First-principles data

Task: estimate the optB88-vdW//rev-vdW-DF2 result for CH3CH2CH2C adsorbed on the (110) facet of tetragonal-phase MoSi2 terminated by molybdenum and silicon (remark: the same calculation in rev-vdW-DF2 missed its lab check).
Answer: E_f (vs. CH4(g), H2(g)) 1.89 eV

Task: estimate the harmonic transition-state theory on r²SCAN+rVV10//rev-vdW-DF2 result for the surface reaction CH3C_ads → CH2C_ads + H_ads on NiSi(010) terminated by both Ni and Si atoms (axis convention b < a < c) (remark: the same calculation in rev-vdW-DF2 missed its lab check on barriers).
Answer: 200 °C forward rate constant, log10(k/s⁻¹) 7.9, 300 °C forward rate constant, log10(k/s⁻¹) 8.7, 400 °C forward rate constant, log10(k/s⁻¹) 9.3 and log10 of the backward rate constant in site⁻¹ s⁻¹ at 300 °C and unit coverages 5.5

Task: estimate the r²SCAN-D4//rev-vdW-DF2 result for solid Ti(C11H19N2)3(C2H2N3) (C11H19N2 has SMILES CC(C)(C)c1cc(C(C)(C)C)[n-]n1, C2H2N3 has SMILES c1nc[n-]n1) (molecular crystal, SG P21/c, 4 f.u./primitive cell) (remark: the same calculation in rev-vdW-DF2 missed its lab check on differences between like compounds).
Answer: sublimation energy excluding zero-point and thermal contributions 158.0 kJ/mol, estimated sublimation enthalpy ΔH_sub at 298 K (static ΔE_sub − 2RT) 153.0 kJ/mol and D4 contribution to ΔE_sub (static) 114.5 kJ/mol

Task: estimate the DLPNO-CCSD(T)/CBS//B3LYP-D4 plus ωB97M-V/SMD solvation result for the aqueous cleavage of the Si-O bond of Si(OSiH3)F2-OSiH3 (a cluster model of SiO2) by F⁻ (2 further explicit waters, etchant at 1 mol/L, an alternative to the lowest path found, associative path) (remark: this method missed its lab check; rough, as a constrained structure stands in for a saddle).
Answer: overall free-energy barrier ΔG‡ (25 °C, largest climb from the reactants or any earlier minimum) 76.9 kJ/mol

Task: estimate the PBEsol ΔSCF on HSE06 geometries result for an O atom (bonded to 1 Si at 1.65 Å, 1 Zr at 2.07 Å and 1 Hf at 2.47 Å; 3.6 Å from the defect's centre; at the interface) at an O vacancy with added 2 H (charge +2; 0.7 Å into the amorphous SiO2 from the interface) in a stack of (100)-oriented orthorhombic Hf0.5Zr0.5O2 on amorphous SiO2 (remark: atoms' shifts narrowly missed their lab check; one small model of the interface; the alloy is an ordered stand-in; includes a wider rearrangement of the stack).
Answer: O 1s binding energy shift with respect to the same atom without the defect 0.62 eV, O 1s ΔBE, initial-state part (with defect minus without, same atom) 0.67 eV and final-state component of the O 1s CLS vs. the same atom in the defect-free cell -0.05 eV

Q: What does rev-vdW-DF2 give for the band of the bend of OH bonded to Si (mixed with the Si-O stretch of OH bonded to Si; motion of the slab's own bonds; the lower in wavenumber of 2 such; one mode per cell) at the reacting site before the step O-SiMe3* + AlMe3 → O-AlMe2* + SiMe4 (earlier: SiMe3(NMe2) binds at O-H and loses NMe2 as HNMe2) on α-cristobalite SiO2(101) with 4.9 single silanols per nm² (1.6 nm² cell) (remark: not checked against measurements)?
A: The surface-normal component of the infrared intensity per cell is 0.5 km/mol.

Q: What does PBE0-D3(BJ) on r²SCAN+rVV10 geometries give for the reaction Ca-O + NH3 → Ca-NH2 + H-O of one molecule with one Ca-O bond in vitreous CaMgSi2O6 (on average for 3 bonds taken as representative) (remark: the same calculation in r2SCAN+rVV10 missed its lab check on reaction energies; a learned potential made the glass; the search is unsure in glasses with a metal; many such bonds gave no path; at some sites the attacked bond doesn't fully break; at some sites it includes a lasting rearrangement of the glass)?
A: The ΔE_r with respect to the isolated gas molecule and the empty glass host (exothermic if < 0) is 1.57 eV.

Q: What does harmonic transition-state theory on r²SCAN+rVV10//rev-vdW-DF2 give for the reaction Hf(N(CH3)2)(Cp)* → Hf(Cp)* + N(CH3)2* on Hf/N-terminated HfN(100) (remark: the same calculation in rev-vdW-DF2 missed its lab check on barriers)?
A: The 200 °C forward rate constant, log10(k/s⁻¹) is -4.9, the 300 °C forward rate constant, log10(k/s⁻¹) is -1.7, the 400 °C forward rate constant, log10(k/s⁻¹) is 0.5 and the log10 of the backward rate constant in site⁻¹ s⁻¹ at 300 °C and unit coverages is 5.8.

Task: estimate the DFT (PBEsol) result for S randomly substituted for Cu in cubic Cu (space group Fm-3m, No. 225) (concentration of 12.0 per 100 host sites).
Answer: D_calc 8.41 g/cm³ and (V − V_perfect)/V_perfect at equal number of lattice sites (uncertainty ≥ 0.5 pp) 4.7 %

Task: estimate the PBEsol on HSE06 geometries result for the complex formed by hafnium replacing aluminum and silicon replacing aluminum in corundum (Al2O3) (charge -1, spin 1/2, about C3 symmetry, nucleus: Al with 6 O at 1.78 to 1.99 Å, 3.0 Å from the atom with the most spin, mean of 3 alike) (remark: this charge is never the stable one).
Answer: quadrupole coupling constant C_Q(²⁷Al) -5.40 MHz and Voronoi spin population of the atom 0.003 electrons

Task: estimate the LAK with a full core hole on r²SCAN geometries result for an O atom (neighbours Zn at 1.92 Å (which has 4 O), In at 2.10 Å (6 O), In at 2.15 Å (6 O), In at 2.25 Å (6 O)) in amorphous In-Ga-Zn oxide (In:Ga:Zn = 2:1:3) (defect-free, quenched sample 1, rearranged to a lower form, 1 eV broadening, energy scale calibrated to ZnO's measured peak) (remark: such values missed their lab check; a learned potential made the glass).
Answer: E_onset (O K-edge, σ = 0.25 Mb) 531.90 eV, O K-edge XAS centroid (528–548 eV) 538.77 eV, oxygen K-edge absorption peak energy (1st of 2 peaks) 533.8 eV and O K-edge NEXAFS peak energy (2nd peak out of 2) 541.8 eV

Q: What does r²SCAN-D4//ωB97X-D3(BJ) give for the gas-phase protolysis Ni(Me-amd)2 + HCOOH → Ni(Me-amd)(HCOO) + HMe-amd (HMe-amd: N,N'-dimethylacetamidine, Me-amd: N,N'-dimethylacetamidinate) (remark: the same calculation in ωB97M-V missed its lab check on transition metals' reaction enthalpies; spin-contaminated)?
A: The molar reaction enthalpy Δ_rH at T = 298 K is -10.2 kJ/mol.

Q: What does r²SCAN+rVV10 give for one adsorbed Y atom on an Al(100) substrate (remark: this method missed its lab check on metal adatoms)?
A: The energy of adsorption from the free atom (negative for stable adsorption) is -3.943 eV.

Task: estimate the HSE06 on r²SCAN geometries result for an In atom (bonded to 5 O and 1 H; to 6 O without the defect; 2.23 Å from the defect) at an O vacancy holding two H (charge +2; as one H on metal and a hydroxyl; the missing O was bonded to 3 In and 1 Ga; nearest metals In at 2.1 Å, In at 2.2 Å, Ga at 2.4 Å, In at 2.4 Å and Ga at 3.7 Å) in amorphous In-Ga-Zn-O (In:Ga:Zn = 3:2:1) (remark: such values missed their lab check, which had only other elements; a learned potential made the glass).
Answer: ¹¹⁵In quadrupolar coupling constant C_Q 204 MHz

Q: What does harmonic transition-state theory on RPBE//rev-vdW-DF2 give for the surface reaction Al(CH3CH(CH2)CH3)3(a) → Al(CH3CH(CH2)CH3)2(a) + CH3CH(CH2)CH3(a) on Al/Ni-terminated NiAl(110) with a preadsorbed PF3 density of 1.8 nm⁻² (supercell area of 1.64 nm²) (remark: the saddle has no imaginary mode on a rigid slab; may be too fast, as any rise to the separated fragments isn't counted)?
A: The log10 of the reactive uptake coefficient at 300 °C, excluding site blocking by the layer is -17.0.

Q: What does rev-vdW-DF2 give for CH2C(C)CH2 on the Al/Cu-terminated η2-CuAl(001) surface, with a the longest and b the shortest cell axis?
A: The net Bader charge of the adsorbate is -2.25 e, the ΔΦ_ads at an area of 1.23 nm² per adsorbate is 0.07 eV and the highest harmonic wavenumber of the adsorbate is 3060 cm⁻¹.